DFT results

formula  system  theory  remark  +1/0 CTL relative to the In$_{0.5}$Ga$_{0.5}$As VBM [eV]  +1/-1 CTL relative to the In$_{0.5}$Ga$_{0.5}$As VBM [eV]  0/-1 CTL relative to the In$_{0.5}$Ga$_{0.5}$As VBM [eV]
O vacancy with added F near the Al$_{2}$O$_{3}$/In$_{0.5}$Ga$_{0.5}$As(110) interface  0.3 Å from Al$_{2}$O$_{3}$/In$_{0.5}$Ga$_{0.5}$As interface 1 on the upper (110) face of In$_{0.5}$Ga$_{0.5}$As, within the amorphous Al$_{2}$O$_{3}$  hybrid DFT (HSE06)  one site in one model; one charge is only metastable; the glass itself may hold the carrier; this method missed its lab check  1.02  1.00  0.98